{"formula": "Sc₄Ru₂ZnSn intermetallic", "sg": "#166", "case": "recoil-free γ-ray resonance absorption by ruthenium-99", "xc": "DFT-r2SCAN", "δIS (Ru, rel. to Ru metal) [mm/s]": -0.02, "eQV_zz(Ru) [mm/s]": -0.05, "electric field gradient Vzz at Ru [×10²¹ V/m²]": -0.60, "electric field gradient asymmetry η at the ruthenium nucleus": 0.00}
{"formula": "lithium gallium aluminum telluride (LiGa₄AlTe₈)", "sg": "#111", "xc": "r2SCAN+rVV10", "electron occupation of the 5p subshell per tellurium atom": 4.3, "occupied Te 5p band center relative to the valence band maximum [eV]": -2.55}
{"formula": "manganese iron silicide (Mn₅Fe₅Si₆)", "sg": "#38", "xc": "DFT-r2SCAN", "magnetic moment per atom [μB/atom]": 1.5}
{"formula": "HfNb₂Au₆ intermetallic", "sg": "#166", "xc": "DFT-r2SCAN", "perceptual lightness L*": 82, "CIELAB a* (+ red, − green)": -2, "colour coordinate b*": 5, "C*": 6}
{"formula": "NbW2Si6", "sg": "C222", "xc": "DFT-r2SCAN", "Bader volume averaged over Nb sites [Å³]": 13.0, "Bader volume averaged over W sites [Å³]": 15.3, "Bader volume averaged over Si sites [Å³]": 13.3}
{"formula": "AsMg₄RbSb₂", "sg": "#123", "xc": "r2SCAN+rVV10", "electron density-of-states effective mass [m_0]": 0.30, "effective conduction band density of states (300 K) [cm^-3]": 4.2e+18, "energy separation between the two lowest conduction bands [eV]": 0.31, "effective mass (holes) [m_0]": 0.60, "hole density-of-states effective mass [m_0]": 1.6, "effective density of states at the valence band edge at 300 K [cm^-3]": 5e+19}
{"formula": "YIr3Si2", "sg": "P6/mmm", "xc": "DFT-r2SCAN", "formation energy per atom [eV atom⁻¹]": -1.0}
{"formula": "rubidium calcium erbium bromide (RbCaErBr₆)", "sg": "#163", "xc": "r2SCAN+rVV10 shifted to the HSE06 gap", "remark": "4f levels left out", "energy at which direct absorption first reaches 1 per micrometre [eV]": 6.02, "calculated excess of the optical onset over the energy gap [eV]": 0.03, "energy at which direct absorption first reaches 10 per micrometre [eV]": 6.12, "α_dir(589 nm) [per μm]": 0.00, "ideal solar conversion efficiency of a 0.5 micron thick PV cell without phonon-assisted absorption [%]": 0.0}
{"formula": "Ba3Pb2ThO9", "sg": "P-3m1", "xc": "DFT-r2SCAN", "E above hull [meV atom⁻¹]": 36, "E_coh [eV atom⁻¹]": 5.36, "D_calc [g/cc]": 7.89, "formation energy with SOC [eV atom⁻¹]": -2.447}
{"formula": "manganese iron oxide (Mn₂FeO₅)", "sg": "#63", "xc": "DFT-HSE06", "largest unsigned sphere-projected magnetic moment among iron sites [μ_B]": 3.92, "largest unsigned sphere-projected magnetic moment among manganese sites [μ_B]": 3.04, "largest unsigned sphere-projected magnetic moment among oxygen sites [μ_B]": 0.19}
{"formula": "Sc₂Co₃Ga₅ intermetallic", "sg": "#72", "xc": "DFT-r2SCAN", "Sc 3d partial density of states at the Fermi level per eV per Sc atom": 0.38, "Co 3d partial density of states at the Fermi level per eV per Co atom": 0.52, "Ga 4s partial density of states at the Fermi level per eV per Ga atom": 0.016, "Ga 4p partial density of states at the Fermi level per eV per Ga atom": 0.18}
{"formula": "scandium indium selenide (Sc₂InSe)", "sg": "#160", "xc": "DFT-r2SCAN", "volume [A^3/atom]": 23}